Computed values

Q: What does r²SCAN+SOC give for hafnium molybdenum germanide (HfMoGe) (Pnma, #62)?
A: The computed bandgap energy is 0.00 eV.

Task: estimate the HSE06 result for zirconium zinc sulfide (Zr₄Zn₂S) (C2/m, #12).
Answer: computed bandgap energy 0.00 eV

Q: What does PBEsol give for the (010) In₅N₂P₃ surface (Cm, #8) (7.8 Å thick film)?
A: The computed bandgap energy is 0.90 eV.

Q: What does HSE06 give for the (100) surface of CaZnPtGe2 (I-4m2) (4.2 Å film)?
A: The computed bandgap energy is 0.00 eV.

Q: What does HSE12 give for the Sc-Pd-Au compound Sc₅Pd₄Au (P4/mmm, #123)?
A: The computed bandgap energy is 0.00 eV.

Task: estimate the HSE06 result for GaNOZn (Pmc2₁, #26).
Answer: computed bandgap energy 2.65 eV

Q: What does vdW-DF2 give for AsN₂O₂Sb (P1, #1)?
A: The computed bandgap energy is 1.17 eV.

Task: estimate the HISS result for the (100) Ag₃AsS₄ surface (Pmn2₁, #31) (7.7 Å thick film).
Answer: computed bandgap energy 3.20 eV

Task: estimate the HSE06 result for GeSc₂Te₄ (I4̄m2, #119).
Answer: computed bandgap energy 0.83 eV

Task: estimate the HSE06 result for the Ca-La-Ag compound CaLa₂Ag₆ (P6/mmm, #191).
Answer: computed bandgap energy 0.00 eV

Q: What does LC-ωPBE give for cadmium lead tantalum oxide (CdPb₃Ta₄O₁₄) (R3̄m, #166)?
A: The computed bandgap energy is 8.12 eV.

Task: estimate the HSE06 result for gold gallium selenide (AuGaSe₂) (Pna2₁, #33).
Answer: computed bandgap energy 2.18 eV

Q: What does SCAN give for a sheet of HBiSe2O6 (Cc) (3 layers)?
A: The computed bandgap energy is 3.43 eV.

Task: estimate the N12 result for Lu₄Na₄S₃Se₅ (Cm, #8).
Answer: computed bandgap energy 2.08 eV

Task: estimate the M11 result for Ga3AlP2SbAs (P1).
Answer: computed bandgap energy 5.06 eV

Task: estimate the HSE06 result for the (110) surface plane of Ta-W-Mn compound Ta₂WMn (Fm3̄m, #225) (4.4 Å thick film).
Answer: computed bandgap energy 0.00 eV